Calculated properties

DFT-PBEsol gives the (100) surface of CaO2 (Pna21) (7.0 Å film) a surface energy of 1.12 J/m2. r2SCAN+SOC gives a (112̄0) slab of MoTaN₂ (P6̄m2, no. 187) (5.7 Å film) a surface energy of 2.52 J/m2. PET-OMat-S (machine-learned potential) gives a (100) slab of Pd₂LaSbP (P4/nmm, no. 129) (8.9 Å film) a surface energy of 0.78 J/m2. DFT-HSE06 predicts that a (110) slab of Cu₃SrGe₂ (C2/m, no. 12) (11.6 Å film) (remark: doubtful: it includes the strain energy of another functional's geometry) has a surface energy of 1.03 J/m2. HISS predicts that the (110) surface of Au5Zn4Al (P4/mmm) (8.9 Å film) (remark: doubtful: it includes the strain energy of another functional's geometry) has a surface energy of 0.83 J/m2. optB86b-vdW gives a (101̄0) slab of Sn₂Ga₃RhY₃ (P6̄2m, no. 189) (18.6 Å film) (remark: doubtful: it includes the strain energy of another functional's geometry) a surface energy of 1.03 J/m2. HISS predicts that the (10-11) surface of LaY4Al2 (R-3m) (13.5 Å film) (remark: doubtful: it includes the strain energy of another functional's geometry) has a surface energy of 1.03 J/m2. optB88-vdW gives a (112̄0) slab of NaBC (P6₃/mmc, no. 194) (5.6 Å film) (remark: doubtful: it includes the strain energy of another functional's geometry) a surface energy of 1.73 J/m2.